{"compound": "SrNi3Zn2", "space_group": "#191", "method": "r2SCAN", "Bader volume averaged over Sr sites [Å³]": 17.2, "Bader volume averaged over Ni sites [Å³]": 15.7, "Bader volume averaged over Zn sites [Å³]": 13.9}
{"compound": "Sc2CuAu", "space_group": "P4/mmm", "method": "r2SCAN", "Bader volume averaged over Sc sites [Å³]": 11.3, "Bader volume averaged over Cu sites [Å³]": 22.0, "Bader volume averaged over Au sites [Å³]": 28.5}
{"compound": "Ti2TaV2B6", "space_group": "Cmmm", "method": "r2SCAN", "Bader volume averaged over Ti sites [Å³]": 8.9, "Bader volume averaged over Ta sites [Å³]": 11.0, "Bader volume averaged over V sites [Å³]": 10.0, "Bader volume averaged over B sites [Å³]": 9.4}
{"compound": "Ga2VI8", "space_group": "#12", "method": "r2SCAN+U+rVV10", "Bader volume averaged over Ga sites [Å³]": 15.3, "Bader volume averaged over V sites [Å³]": 13.4, "Bader volume averaged over I sites [Å³]": 47.1}
{"compound": "Y4Rh2Au", "space_group": "#166", "method": "r2SCAN", "Bader volume averaged over Y sites [Å³]": 16.9, "Bader volume averaged over Rh sites [Å³]": 34.1, "Bader volume averaged over Au sites [Å³]": 28.0}
{"compound": "HoCrTeO6", "space_group": "P-31c", "method": "r2SCAN+U", "Bader volume averaged over Ho sites [Å³]": 13.4, "Bader volume averaged over Cr sites [Å³]": 7.7, "Bader volume averaged over Te sites [Å³]": 8.4, "Bader volume averaged over O sites [Å³]": 13.3}
{"compound": "C15 LaPt2", "space_group": "#227", "method": "r2SCAN", "Bader volume averaged over La sites [Å³]": 19.6, "Bader volume averaged over Pt sites [Å³]": 20.1}
{"compound": "La2Pt4AgP3", "space_group": "#115", "method": "r2SCAN", "Bader volume averaged over La sites [Å³]": 20.1, "Bader volume averaged over Pt sites [Å³]": 20.4, "Bader volume averaged over Ag sites [Å³]": 16.9, "Bader volume averaged over P sites [Å³]": 16.1}
{"compound": "CuAu2Br6", "space_group": "#14", "method": "r2SCAN+rVV10", "Bader volume averaged over Cu sites [Å³]": 12.7, "Bader volume averaged over Au sites [Å³]": 22.7, "Bader volume averaged over Br sites [Å³]": 30.7}
{"compound": "C17H19Co", "space_group": "#4", "method": "r2SCAN+rVV10", "Bader volume averaged over Co sites [Å³]": 11.1, "Bader volume averaged over C sites [Å³]": 10.4, "Bader volume averaged over H sites [Å³]": 6.9}
{"compound": "CsNaPaS3", "space_group": "P21/m", "method": "r2SCAN+rVV10", "Bader volume averaged over Cs sites [Å³]": 37.5, "Bader volume averaged over Na sites [Å³]": 10.2, "Bader volume averaged over Pa sites [Å³]": 20.9, "Bader volume averaged over S sites [Å³]": 35.9}
{"compound": "Sc5Sn4", "space_group": "#193", "method": "r2SCAN", "Bader volume averaged over Sc sites [Å³]": 13.2, "Bader volume averaged over Sn sites [Å³]": 35.4}
{"compound": "ScPd2Zn2", "space_group": "C2/m", "method": "r2SCAN", "Bader volume averaged over Sc sites [Å³]": 10.6, "Bader volume averaged over Pd sites [Å³]": 19.8, "Bader volume averaged over Zn sites [Å³]": 14.5}
{"compound": "La3OS2", "space_group": "P-3m1", "method": "r2SCAN", "Bader volume averaged over La sites [Å³]": 22.2, "Bader volume averaged over O sites [Å³]": 14.5, "Bader volume averaged over S sites [Å³]": 26.8}
{"compound": "Rb2Pt2Cd", "space_group": "#166", "method": "r2SCAN+rVV10", "Bader volume averaged over Rb sites [Å³]": 58.0, "Bader volume averaged over Pt sites [Å³]": 28.8, "Bader volume averaged over Cd sites [Å³]": 23.6}
{"compound": "Zr2NiRuBi2", "space_group": "#122", "method": "r2SCAN", "Bader volume averaged over Zr sites [Å³]": 15.7, "Bader volume averaged over Ni sites [Å³]": 17.1, "Bader volume averaged over Ru sites [Å³]": 22.3, "Bader volume averaged over Bi sites [Å³]": 27.9}
{"compound": "C2H12Cl6N6Sn", "space_group": "#15", "method": "r2SCAN+rVV10", "Bader volume averaged over Sn sites [Å³]": 12.4, "Bader volume averaged over C sites [Å³]": 4.4, "Bader volume averaged over N sites [Å³]": 16.4, "Bader volume averaged over H sites [Å³]": 3.1, "Bader volume averaged over Cl sites [Å³]": 30.7}
{"compound": "AgSnGeTe3", "space_group": "#11", "method": "r2SCAN+rVV10", "Bader volume averaged over Ag sites [Å³]": 20.2, "Bader volume averaged over Sn sites [Å³]": 25.1, "Bader volume averaged over Ge sites [Å³]": 20.0, "Bader volume averaged over Te sites [Å³]": 34.2}
{"compound": "BaScO(AsO4)", "space_group": "#15", "method": "r2SCAN", "Bader volume averaged over Ba sites [Å³]": 23.5, "Bader volume averaged over Sc sites [Å³]": 8.8, "Bader volume averaged over As sites [Å³]": 7.8, "Bader volume averaged over O sites [Å³]": 15.6}
{"compound": "Sr5LaIn6", "space_group": "#65", "method": "r2SCAN", "Bader volume averaged over Sr sites [Å³]": 21.7, "Bader volume averaged over La sites [Å³]": 27.5, "Bader volume averaged over In sites [Å³]": 43.2}
{"compound": "Tl3Sb2AsTe6", "space_group": "#12", "method": "r2SCAN+rVV10", "Bader volume averaged over Tl sites [Å³]": 31.1, "Bader volume averaged over Sb sites [Å³]": 25.6, "Bader volume averaged over As sites [Å³]": 20.9, "Bader volume averaged over Te sites [Å³]": 36.9}
{"compound": "LiZrSbS4", "space_group": "#74", "method": "r2SCAN", "Bader volume averaged over Li sites [Å³]": 4.0, "Bader volume averaged over Zr sites [Å³]": 12.7, "Bader volume averaged over Sb sites [Å³]": 19.2, "Bader volume averaged over S sites [Å³]": 31.3}
{"compound": "Fe2RhAu", "space_group": "P4/mmm", "method": "r2SCAN", "Bader volume averaged over Fe sites [Å³]": 10.8, "Bader volume averaged over Rh sites [Å³]": 16.2, "Bader volume averaged over Au sites [Å³]": 18.4}
{"compound": "AgCdRhF6", "space_group": "#102", "method": "r2SCAN", "Bader volume averaged over Ag sites [Å³]": 18.9, "Bader volume averaged over Cd sites [Å³]": 15.1, "Bader volume averaged over Rh sites [Å³]": 12.3, "Bader volume averaged over F sites [Å³]": 14.2}